First-principles data

formula; space group; functional; result
intermetallic TiNiPt6; P4/mmm, no. 123; r²SCAN with spin–orbit coupling; "magnetocrystalline anisotropy constant -0.79 MJ/m³; magnetocrystalline anisotropy energy -0.58 meV per magnetic atom"
1T-Br2CGd2; -; r²SCAN with spin–orbit coupling; "magnetocrystalline anisotropy constant -0.58 MJ/m³; magnetocrystalline anisotropy energy -0.22 meV per magnetic atom"
intermetallic FePd8Ag2; C2/m, no. 12; r²SCAN with spin–orbit coupling; "magnetocrystalline anisotropy constant 0.16 MJ/m³; magnetocrystalline anisotropy energy 0.17 meV per magnetic atom; magnetic anisotropy field H_K 1.0 T; hardness parameter κ 1.14; theoretical maximum energy product 31 kJ/m³"
KGeVTe3; P21/m; r²SCAN with spin–orbit coupling; "magnetocrystalline anisotropy constant 0.021 MJ/m³; magnetocrystalline anisotropy energy 0.024 meV per magnetic atom"
intermetallic CrMn4Al3; P4/mmm, no. 123; r²SCAN with spin–orbit coupling; "magnetocrystalline anisotropy constant 0.34 MJ/m³; magnetocrystalline anisotropy energy 0.047 meV per magnetic atom"
intermetallic ZrCr2Al4; I4/mmm, no. 139; r²SCAN with spin–orbit coupling; "magnetocrystalline anisotropy constant -0.30 MJ/m³; magnetocrystalline anisotropy energy -0.11 meV per magnetic atom"
intermetallic MnPd2Pt9; P4/mmm, no. 123; r²SCAN with spin–orbit coupling; "magnetocrystalline anisotropy constant 0.89 MJ/m³; magnetocrystalline anisotropy energy 1.0 meV per magnetic atom; magnetic anisotropy field H_K 6.3 T; hardness parameter κ 2.96; theoretical maximum energy product 25 kJ/m³"
intermetallic Ti4Co2Ni3; C2/m, no. 12; r²SCAN with spin–orbit coupling; "magnetocrystalline anisotropy constant 0.093 MJ/m³; magnetocrystalline anisotropy energy 0.023 meV per magnetic atom"
Sr4Y2Cu4Fe2O15; Fmmm; r²SCAN with spin–orbit coupling; "magnetocrystalline anisotropy constant 0.31 MJ/m³; magnetocrystalline anisotropy energy 0.11 meV per magnetic atom"
Rh2MnAl; P4/mmm; r²SCAN with spin–orbit coupling; "magnetocrystalline anisotropy constant 0.15 MJ/m³; magnetocrystalline anisotropy energy 0.051 meV per magnetic atom"
magnesium manganese iron phosphide (MgMn3Fe3P4); P-6m2, no. 187; r²SCAN with spin–orbit coupling; "magnetocrystalline anisotropy constant 0.30 MJ/m³; magnetocrystalline anisotropy energy 0.042 meV per magnetic atom; magnetic anisotropy field H_K 0.79 T; hardness parameter κ 0.64; theoretical maximum energy product 181 kJ/m³"
intermetallic Ni6PtGa; P-6m2, no. 187; r²SCAN with spin–orbit coupling; "magnetocrystalline anisotropy constant -0.89 MJ/m³; magnetocrystalline anisotropy energy -0.073 meV per magnetic atom"